DFT results

Calculations on the reaction Al(iBu)3 → Al(iBu)2* + iBu* (Al(iBu)3 = triisobutylaluminium) on bare Cu(111) (1.48 nm² cell, gas at 10 Pa) with transition-state theory on optB88-vdW//r²SCAN+rVV10 (remark: r2SCAN+rVV10 missed its lab check on sticking probabilities; the product can fall back, so it assumes a further step that takes 1 s) yield a log10 of the net rate per site in s⁻¹ at 150 °C, for this reaction in the absence of competing ones of -0.8, a log10 of the net rate per site in s⁻¹ at 250 °C, for this reaction in the absence of competing ones of -0.6, a log10 of the net rate per site in s⁻¹ at 350 °C, for this reaction in the absence of competing ones of -1.8 and a log10 of the net rate per site in s⁻¹ at 450 °C, for this reaction in the absence of competing ones of -3.5. Calculations on the reaction [C6H6N]* + Hf(OiPr)4 → OiPr* + [C6H6N]Hf(OiPr)3 (Hf(OiPr)4 = tetraisopropoxohafnium) at a full inhibitor layer of aniline (bound by aniline + OH* → C6H6N* + H2O; 4.2 per nm²) on a-HfO2 (6.7 OH/nm²) (1.19 nm² supercell, gas pressure 10 Pa) with transition-state theory on HSE06-D3(BJ)//r²SCAN+rVV10 (remark: not checked against measurements; crowded by its periodic images; from a constrained structure, not a true saddle; one patch of a glass that a learned potential made; the separated products may be too high; with estimated vibrations) yield a log10 of the net rate per site in s⁻¹ at 150 °C, for this reaction in the absence of competing ones of -15.3, a log10 of the net rate per site in s⁻¹ at 250 °C, for this reaction in the absence of competing ones of -13.4 and a log10 of the net rate per site in s⁻¹ at 350 °C, for this reaction in the absence of competing ones of -12.0. Calculations on the reaction Ru(tmm)(CO)3 → Ru(tmm)(CO)2* + CO (Ru(tmm)(CO)3 = tricarbonyl(trimethylenemethane)ruthenium) at a full inhibitor layer of (tert-butyl)(dimethylamino)dimethylsilane (bound by SiMe2(tBu)(NMe2) + H* → SiC6H15* + C2H7N; 0.7 per nm²) on methylated amorphous SiO2 (a model of SiOCH), with 2.8 Si-CH3 and 1.4 OH per nm² (1.45 nm² cell, gas at 10 Pa) with transition-state theory on r²SCAN+rVV10 (remark: not checked against measurements; a spectator ligand has slipped on or left its metal; from a constrained structure, not a true saddle; one patch of a glass that a learned potential made; the constraint may raise the top; the slab may have a lower form; the true top may be higher; with estimated vibrations) yield a log10 of the net rate per site in s⁻¹ at 150 °C, for this reaction in the absence of competing ones of -23.1, a log10 of the net rate per site in s⁻¹ at 250 °C, for this reaction in the absence of competing ones of -18.8 and a log10 of the net rate per site in s⁻¹ at 350 °C, for this reaction in the absence of competing ones of -15.9. Calculations on the reaction [C3H4F3S]* + HfCl4 → Cl* + [C3H4F3S]HfCl3 at a full inhibitor layer of CF3C2H4SH (bound by CF3C2H4SH → C3H4SF3* + ½ H2; 6.1 per nm²), less one molecule per cell, on clean (110) facet of W (1.48 nm² supercell, gas pressure 10 Pa) with transition-state theory on optB88-vdW//r²SCAN+rVV10 (remark: not checked against measurements; from a constrained structure, not a true saddle; the reference layer relaxed to a lower form; the top may be a constrained point on the way into the layer; with estimated vibrations) yield a log10 of the net rate per site in s⁻¹ at 150 °C, for this reaction in the absence of competing ones of -16.0, a log10 of the net rate per site in s⁻¹ at 250 °C, for this reaction in the absence of competing ones of -13.2 and a log10 of the net rate per site in s⁻¹ at 350 °C, for this reaction in the absence of competing ones of -11.2.